Calculated properties

1. Co7Pd3 (P-6m2), Fe substituting for Co (site 3 of 4), 14.3% Fe: r²SCAN density of states within about 0.4 eV of the Fermi energy 0.819 states/eV per atom, spin polarisation near the Fermi level -66.23 %, total spin magnetic moment of the cell 14.69 Bohr magnetons, maximum site-projected spin moment 3.083 Bohr magnetons
2. MgAu6Zn5 (C2/m): SCAN+rVV10 density of states within about 0.4 eV of the Fermi energy 0.231 states/eV per atom
3. Sr3Zn8Ga3 (C2/m), neutral Ga vacancy (4-fold site), 28-atom cell, from the pure elements: GGA-PBEsol (remark: doubtful: a label or description may not fit the structure that was computed) formation energy E$_f$ 1.23 eV
4. V2Pd3 (Cmcm), (100) surface, 13.5 Å film: GGA-PBEsol surface energy 2.21 J/m^2
5. CuNiO$_2$ (C2/m, No. 12), (100)-oriented surface, film thickness 9.7 Å: r2SCAN+rVV10 (remark: doubtful) magnetic moment 0.25 Bohr magnetons per atom
6. Hf$_6$CN$_5$ (Cmmm, No. 65), (010)-oriented surface, film thickness 13.6 Å: GGA-PBEsol work function φ 2.31 eV
7. Ta$_2$W$_2$Mo (R-3m, No. 166), (11-20)-oriented surface, film thickness 9.0 Å: GGA-PBEsol density of states within about 0.2 eV of the Fermi energy 0.743 states/eV per atom
8. Ba$_2$SrS$_3$ (P-3m1, No. 164): DFT-LDA (remark: doubtful: it includes the strain energy of another functional's geometry) formation energy from the elements -2.24 eV atom⁻¹
9. SrCaGe (P4/nmm, No. 129): GGA-PBEsol electron effective mass m* 0.33 m₀
10. TiNiAl$_5$ (Cm, No. 8): HSEsol density of states within about 0.4 eV of the Fermi energy 0.363 states/eV per atom
11. Ti$_6$PdIn (Pm-3, No. 200), palladium-site platinum, on 1 of 4 sublattice sites: PBEsol+DMFT maximum dynamically screened moment of a d shell in the paramagnetic state 0.238 Bohr magnetons, largest instantaneous d-shell moment m$_{inst}$ 1.675 Bohr magnetons
12. Sc$_6$P$_3$As$_2$Sb (P-1, No. 2): r²SCAN density of states within about 0.4 eV of the Fermi energy 0.140 states/eV per atom
13. Ti$_3$Mo$_{13}$ (Amm2, No. 38), molybdenum-site niobium (site 6 of 7), on 1 of 26 sublattice sites: SevenNet-l3i5 (machine-learned potential) ΔE$_{sub}$ -0.20 eV
14. Ti$_3$Ir$_2$Ge$_3$ (P-62m, No. 189), (10-10)-oriented surface, film thickness 12.2 Å: r2SCAN+SOC work function φ 4.64 eV
15. ZrMo2ReS8 (Pmm2), In substituting for Mo (site 2 of 2), 1 in 4: r2SCAN+D3(BJ) density of states within about 0.4 eV of the Fermi energy 0.399 states/eV per atom
16. Ca$_3$Lu$_4$O$_9$ (R3, No. 146), neutral lutetium vacancy (site 1 of 4), 32-atom simulation cell: r²SCAN average outward displacement of the defect's nearest neighbors 0.157 Å, largest displacement of a host atom 1.516 Å
17. Ti$_3$Co$_3$NiPtAl$_2$ (Cm, No. 8): GAM density of states within about 0.4 eV of the Fermi energy 0.827 states/eV per atom, spin polarisation near the Fermi level 1.07 %, maximum site-projected spin moment 1.210 Bohr magnetons
18. RhPt$_2$ZnO$_6$ (Cmmm, No. 65): GGA-PBEsol density of states within about 0.4 eV of the Fermi energy 0.300 states/eV per atom, spin polarisation near the Fermi level -21.27 %, maximum site-projected spin moment 0.275 Bohr magnetons
19. LaPdGe$_2$ (Cmcm, No. 63), (001)-oriented surface, film thickness 4.4 Å: r2SCAN+D3(BJ) work function φ 3.97 eV
20. Cs2PtF4Cl2 (I4/mmm), Ba substituting for Cs, 1 in 8: HSE (remark: doubtful: it includes the strain energy of another functional's geometry) ΔE$_{sub}$ -1.68 eV
21. ScGaAlN$_3$ (P6$_3$mc, No. 186), neutral aluminum vacancy, 36-atom simulation cell: DSH calculated width of the largest electronic gap close to E$_F$ 1.282 eV, calculated occupied-unoccupied gap 0.647 eV, total spin magnetic moment of the cell 3 Bohr magnetons, maximum site-projected spin moment 0.728 Bohr magnetons
22. MnAgZn (P4/nmm, No. 129), (110)-oriented surface, film thickness 7.9 Å: HSE (remark: doubtful: it includes the strain energy of another functional's geometry) surface energy 1.48 J/m^2
23. Pt$_2$PdIn$_4$ (R-3m, No. 166), (10-11)-oriented surface, film thickness 3.6 Å: HSE (remark: doubtful: the k-mesh, or the interpolation on it, may be too coarse) density of states within about 0.2 eV of the Fermi energy 0.377 states/eV per atom
24. PdCu$_2$Al$_3$ (P4/mmm, No. 123): r²SCAN density of states within about 0.4 eV of the Fermi energy 0.208 states/eV per atom
25. Pd7In (I4/mmm), (100) surface, 9.8 Å film: vdW-DF-cx (remark: doubtful: it includes the strain energy of another functional's geometry) surface energy 1.93 J/m^2
26. Ni$_5$Ga$_2$Sb (I4/mmm, No. 139), (100)-oriented surface, film thickness 9.3 Å: r²SCAN surface energy 1.52 J/m^2
27. FeRhS$_4$ (P2$_1$/c, No. 14), (010)-oriented surface, film thickness 11.0 Å: PBEsol+DMFT maximum dynamically screened moment of a d shell in the paramagnetic state 0.849 Bohr magnetons, largest instantaneous d-shell moment m$_{inst}$ 1.705 Bohr magnetons, effective mass enhancement 2.098
28. Mn$_3$Ir$_2$Pt$_{10}$Ga (P4mm, No. 99), intermediate pair: HSE (remark: doubtful: it includes the strain energy of another functional's geometry) pair interaction energy E$_{int}$ (negative values indicate attraction) 0.199 eV
29. UWN4 (P4/mmm): OFR2 calculated energy gap 0.00 eV
30. Sc$_5$In$_3$N$_8$ (Pmmm, No. 47), neutral scandium vacancy (site 2 of 2), 32-atom supercell, referenced to the pure elements: r2SCAN+SOC (remark: doubtful: it includes the strain energy of another functional's geometry) formation energy E$_f$ 9.79 eV
31. ScCu$_5$ (F-43m, No. 216): DFT-LDA formation energy from the elements -0.17 eV atom⁻¹
32. Zr$_2$PdAl$_2$ (P4/mbm, No. 127), (100)-oriented surface, film thickness 16.2 Å: HSE12 density of states within about 0.2 eV of the Fermi energy 0.179 states/eV per atom